Simulation summary

stannite Ag2ZnSnS4 by LDA (remark: doubtful: it includes the strain energy of another functional's geometry) -> structural energy difference relative to the I-4 form 15.50 meV/atom
LiH2N (P4_2/ncm, No. 138) by PBE+D3(BJ) -> structural energy difference relative to the I-4 form 23.03 meV/atom
zinc gallium sulfide (ZnGa2S4) (R-3m, No. 166) by MACE-MPA-0+D3(BJ) (machine-learned potential) -> structural energy difference relative to the I-4 form 77.34 meV/atom